{"compound": "Co3InSnS2", "space_group": "R-3m", "method": "DFT (r2SCAN)", "interband imaginary permittivity ε″ at 3 eV": 13, "interband imaginary permittivity ε″ at 5 eV": 8.2}
{"compound": "La2Ir2In", "space_group": "Immm, No. 71", "method": "DFT (r2SCAN)", "interband imaginary permittivity ε″ at 0.5 eV": 60, "interband imaginary permittivity ε″ at 0.75 eV": 39, "interband imaginary permittivity ε″ at 1 eV": 31, "interband imaginary permittivity ε″ at 1.25 eV": 26, "interband imaginary permittivity ε″ at 1.5 eV": 19, "interband imaginary permittivity ε″ at 2 eV": 15}
{"compound": "Y3Mg3Pd2Au", "space_group": "P-62m", "method": "DFT (r2SCAN)", "interband imaginary permittivity ε″ at 0.5 eV": 85, "interband imaginary permittivity ε″ at 0.75 eV": 60, "interband imaginary permittivity ε″ at 1 eV": 38, "interband imaginary permittivity ε″ at 1.25 eV": 21, "interband imaginary permittivity ε″ at 1.5 eV": 17, "interband imaginary permittivity ε″ at 2 eV": 16}
{"compound": "Hf3Rh2Si3", "space_group": "Cmcm, No. 63", "method": "DFT (r2SCAN)", "interband imaginary permittivity ε″ at 3 eV": 14, "interband imaginary permittivity ε″ at 5 eV": 10}
{"compound": "In2Ga9Al", "space_group": "P4/mmm, No. 123", "method": "DFT (r2SCAN)", "interband imaginary permittivity ε″ at 3 eV": 6.8, "interband imaginary permittivity ε″ at 5 eV": 1.5}
{"compound": "Sr3Pd3Sn", "space_group": "Cmcm", "method": "DFT (r2SCAN)", "interband imaginary permittivity ε″ at 0.5 eV": 67, "interband imaginary permittivity ε″ at 0.75 eV": 47, "interband imaginary permittivity ε″ at 1 eV": 31, "interband imaginary permittivity ε″ at 1.25 eV": 20, "interband imaginary permittivity ε″ at 1.5 eV": 16, "interband imaginary permittivity ε″ at 2 eV": 10}
{"compound": "Ba3AuN", "space_group": "P2_1/m, No. 11", "method": "r²SCAN+rVV10", "interband imaginary permittivity ε″ at 0.5 eV": 34, "interband imaginary permittivity ε″ at 0.75 eV": 19, "interband imaginary permittivity ε″ at 1 eV": 11, "interband imaginary permittivity ε″ at 1.25 eV": 8.8, "interband imaginary permittivity ε″ at 1.5 eV": 8.0, "interband imaginary permittivity ε″ at 2 eV": 7.1}
{"compound": "Ti6Nb5Pt", "space_group": "Immm, No. 71", "method": "DFT (r2SCAN)", "interband imaginary permittivity ε″ at 3 eV": 17, "interband imaginary permittivity ε″ at 5 eV": 9.8}
{"compound": "Ca2AuSi", "space_group": "P2_1/m, No. 11", "method": "DFT (r2SCAN)", "interband imaginary permittivity ε″ at 0.5 eV": 9.8, "interband imaginary permittivity ε″ at 0.75 eV": 12, "interband imaginary permittivity ε″ at 1 eV": 19, "interband imaginary permittivity ε″ at 1.25 eV": 22, "interband imaginary permittivity ε″ at 1.5 eV": 25, "interband imaginary permittivity ε″ at 2 eV": 14}
{"compound": "Sr4Pt2Au", "space_group": "R-3m, No. 166", "method": "DFT (r2SCAN)", "interband imaginary permittivity ε″ at 3 eV": 8.5, "interband imaginary permittivity ε″ at 5 eV": 4.5}
{"compound": "Ca2Pt2Sn3", "space_group": "C2/m, No. 12", "method": "DFT (r2SCAN)", "interband imaginary permittivity ε″ at 3 eV": 9.2, "interband imaginary permittivity ε″ at 5 eV": 7.5}
{"compound": "Hf3C2As", "space_group": "P6_3/mmc, No. 194", "method": "DFT (r2SCAN)", "interband imaginary permittivity ε″ at 0.5 eV": 16, "interband imaginary permittivity ε″ at 0.75 eV": 10, "interband imaginary permittivity ε″ at 1 eV": 8.7, "interband imaginary permittivity ε″ at 1.25 eV": 11, "interband imaginary permittivity ε″ at 1.5 eV": 13, "interband imaginary permittivity ε″ at 2 eV": 23}
{"compound": "Ru5PtAl6", "space_group": "Immm, No. 71", "method": "DFT (r2SCAN)", "interband imaginary permittivity ε″ at 0.5 eV": 45, "interband imaginary permittivity ε″ at 0.75 eV": 14, "interband imaginary permittivity ε″ at 1 eV": 7.4, "interband imaginary permittivity ε″ at 1.25 eV": 5.6, "interband imaginary permittivity ε″ at 1.5 eV": 4.3, "interband imaginary permittivity ε″ at 2 eV": 5.7}
{"compound": "BaAu4SnSb2", "space_group": "P4/mmm, No. 123", "method": "r²SCAN+rVV10", "interband imaginary permittivity ε″ at 3 eV": 11, "interband imaginary permittivity ε″ at 5 eV": 5.6}
{"compound": "HfCo4Ru", "space_group": "F-43m, No. 216", "method": "DFT (r2SCAN)", "interband imaginary permittivity ε″ at 3 eV": 23, "interband imaginary permittivity ε″ at 5 eV": 8.1}
{"compound": "V3W", "space_group": "Fm-3m, No. 225", "method": "DFT (r2SCAN)", "interband imaginary permittivity ε″ at 3 eV": 21, "interband imaginary permittivity ε″ at 5 eV": 15}